DFT results

formula & space group & system & functional & remark & result \\
\hline
WMo2Si6 & C222 & +1% biaxial strain in the (010) plane & PET-OMat-S (machine-learned potential) & - & strain energy 3.670 meV atom⁻¹; average in-plane stress (tensile positive) 4.317 GPa \\
hexagonal KSr$_{2}$AsCl$_{2}$ & #187 & - & revPBE & - & C33 49.24 GPa; C44 5.47 GPa; ν (Hill average) 0.309; polycrystalline longitudinal sound velocity 3.518 km s⁻¹; S-wave velocity of the polycrystalline material 1.850 km s⁻¹; Debye temperature from elastic wave velocities 189.8 K \\
tetragonal RbYTiO$_{4}$ & #107 & - & BLYP & - & formation energy -3.07 eV per atom \\
tetragonal PbWO$_{5}$ & #107 & - & PBEsol & doubtful & reciprocal of the direction-averaged inverse hole effective mass 1.604 m_e \\
Y2Al2BN5 & R3m & on the lattice of Sc2Al2BN5 & PBE & - & average nearest-neighbor distance 1.815 Å; ⟨d⟩ from the Y site to its 4 NNs 2.114 Å \\
orthorhombic ZrGe$_{2}$SiO$_{8}$ & #65 & - & HSE06@PBE & - & computed bandgap 4.04 eV \\
Ni3Sn2Bi2 & C2/m & -1.5% biaxial strain in the (001) plane & PET-OMat-S (machine-learned potential) & - & volume 19.5 Å3/atom \\
tetragonal CaNb$_{2}$O$_{6}$ & #136 & - & HSE06 & - & computed bandgap 3.33 eV \\